crystal & system & theory & remark & result \\
\hline
(110) surface of tungsten carrying 0.9 I per nm² on the terrace & etch step *WI2 + *I → WI3(g) (the W is an adatom, and takes I from the terrace), 1.13 nm² slab cell & r2SCAN+rVV10 & not checked against measurements; other bonds change too & energy barrier 0.90 eV; barrier for the reverse step, starting from the adsorbed products 0.54 eV \\
NH2/NH-terminated amorphous Si3N4 (4.3 NH2/nm², 4.3 NH/nm²) & reaction CF3C2H4SH → C3H4F3S* + H* (by S-H scission, opening one of the surface's Si-N bonds), in-plane cell area 1.16 nm² & ωB97M-V//r2SCAN+rVV10 & r2SCAN+rVV10 missed its lab check on barriers; its edge-sharing tetrahedra may be unusually reactive; one patch of a glass that a learned potential made; the slab has a lower form & activation barrier from the adsorbed state 0.82 eV; ETS − E(separated reactants) 0.05 eV \\
fluorinated monoclinic HfO2(-111), with 18.3 F per nm² & ligand transfer F* + TiCl4 → Cl* + TiFCl3, which hands Cl to a top Hf atom (originally bonded to 5 F and 3 O), 1.31 nm² cell & rev-vdW-DF2//r2SCAN+rVV10 & r2SCAN+rVV10 missed its lab check on barriers; a higher saddle may lie on the way; the saddle may be that of another motion; the starting site has a lower form; the surface is metastable, as it has a lower form & activation energy from the adsorbed state 0.36 eV; transition-state energy vs. reactants at infinite separation 0.06 eV; barrier for the reverse step, starting from the adsorbed products 0.08 eV \\
Cl-covered Si(001)-2×1, strained by +1.5% in its plane & reaction H(g) + Cl* → HCl(g) (abstraction by a radical) at a surface Si atom, 2.44 nm² cell & rev-vdW-DF2//r2SCAN+rVV10 & r2SCAN+rVV10 missed its lab check on barriers & activation energy from the adsorbed state 0.12 eV; saddle-point energy relative to the separated reactants 0.07 eV; ΔE‡_rev (adsorbed products) 0.71 eV; overall activation energy, largest rise from any state to a later one, with desorption included 0.14 eV \\
OH-covered amorphous SiO2 (4.1 nm⁻²) & etch step (*O)2SiF2 + HF(g) → (*O)SiF3 + *OH (HF breaking the Si-O back bond; once the site has reacted with 1 HF), Si site, starting bonds (Å): F 1.57, F 1.57, O 1.61, O 1.61, cell 1.45 nm² & RPBE//r2SCAN+rVV10 & r2SCAN+rVV10 missed its lab check on barriers; one patch of a glass that a learned potential made; one site of one small amorphous model; the surface is metastable, as it has a lower form & activation energy from the adsorbed state 1.47 eV; transition-state energy vs. reactants at infinite separation 1.14 eV; reverse activation energy 1.51 eV \\
clean GaN (11-20) & reaction H2O(g) → OH* + H* (dissociative adsorption; OH goes to the Ga atom and H to the N atom) at two bonded surface atoms (bare Ga and bare N), in-plane supercell area 1.14 nm² & ωB97M-V//r2SCAN+rVV10 & r2SCAN+rVV10 missed its lab check on barriers & activation energy from the adsorbed state 1.18 eV; saddle-point energy relative to the separated reactants -0.34 eV; reverse activation energy 1.35 eV \\
otherwise H-covered Si(001)-2×1, with one P atom just under the site & reaction Ge2H6(g) → GeH3* + GeH3* (dissociative adsorption) at the two atoms of one dimer (bare Si and bare Si), 2.36 nm² cell & r2SCAN+rVV10 & this method missed its lab check on barriers; a lower path may exist & activation energy from the adsorbed state 0.63 eV; saddle-point energy relative to the separated reactants 0.21 eV; reverse activation energy 1.91 eV; overall energy barrier (largest rise from any state to a later one) 0.63 eV \\
bare TiN(100) & reaction RuCp2 → C10H9Ru* + H* (by C-H scission, with the H going to the surface's N; RuCp2 = bis(cyclopentadienyl)ruthenium) at a full inhibitor layer of 3-hexyne (bound by hexyne → C6H9* + ½ H2; 2.8 per nm²), 1.78 nm² cell & r2SCAN+rVV10 & not checked against measurements; a spectator ligand has slipped on or left its metal; an unconfirmed saddle; its electronic state is in doubt & activation barrier from the adsorbed state 3.31 eV \\
amorphous Al2O3 with 7.2×10¹⁴ OH/cm² & reaction SiMe3Cl → SiMe3* + Cl* (SiMe3Cl = chlorotrimethylsilane), in-plane cell area 1.11 nm² & r2SCAN+rVV10 & this method missed its lab check on barriers; one patch of a glass that a learned potential made; the slab has a lower form & activation barrier from the adsorbed state 1.06 eV; ETS − E(separated reactants) 0.36 eV \\
(111) surface of germanium with every outermost atom terminated by a single chlorine atom & etch step (*Ge)3GeCl + H2O(g) + H2O(g) → (*Ge)3Ge(OH) + HCl(g) + H2O(g) (H2O replacing Cl, with a second H2O as the proton's relay), A_cell = 1.25 nm² & RPBE//r2SCAN+rVV10 & r2SCAN+rVV10 missed its lab check on barriers; a lower path may exist & activation energy from the adsorbed state 1.36 eV; relative TS energy (separated reactants = 0) 1.31 eV; ΔE‡_rev (adsorbed products → TS) 1.06 eV; overall activation energy (maximum energy rise from any state to any later state, desorption included) 1.36 eV \\
(100)-oriented Si0.5Ge0.5 with a 2×1 surface whose dimer atoms each carry one H & etch step (*Ge)(*GeH)(*Si)SiH + HF(g) → (*Ge)(*GeH)SiHF + *SiH (HF breaking the Si-Si back bond), scission of the 2.36 Å bond at the Si center initially coordinated by one H (1.49 Å), one Si (2.36 Å) and two Ge (2.40, 2.45 Å), 1.22 nm² cell & HSE06-D3(BJ)//r2SCAN+rVV10 & r2SCAN+rVV10 missed its lab check on barriers; one random arrangement of the alloy & activation energy from the adsorbed state 1.79 eV; relative TS energy (separated reactants = 0) 1.60 eV; reverse activation energy 2.04 eV; overall energy barrier (largest rise from any state to a later one) 1.79 eV \\
amorphous MoO3 with 4.1 OH/nm² (model of the native oxide on Mo) & reaction C3H9Si* + H2O → C3H10OSi + H* at a full inhibitor layer of (dimethylamino)trimethylsilane (bound by SiMe3(NMe2) + H* → SiC3H9* + C2H7N; 2.7 per nm²), in-plane cell area 1.46 nm² & rev-vdW-DF2//r2SCAN+rVV10 & r2SCAN+rVV10 missed its lab check on layers' densities and losses; an approximate top, which may be no true saddle; one patch of a glass that a learned potential made & activation barrier from the adsorbed state 1.21 eV; ETS − E(separated reactants) 0.88 eV \\
clean Si(001)-2x1, As top layer & reaction Bi (adatom) + As (top layer) → Bi (top layer) + As (adatom) (an adatom's exchange into the top layer), in-plane supercell area 2.36 nm² & r2SCAN+rVV10 & not checked against measurements & activation energy Ea 1.72 eV; reverse activation energy 0.96 eV \\
Co(0001) with 1 ML of H in fcc hollow sites & reaction SiMe3(NMe2) → C5H14NSi* + H* (by C-H scission; SiMe3(NMe2) = (dimethylamino)trimethylsilane), in-plane cell area 0.84 nm² & optB88-vdW//r2SCAN+rVV10 & r2SCAN+rVV10 missed its lab check on barriers & activation barrier from the adsorbed state 1.96 eV; ETS − E(separated reactants) 1.19 eV \\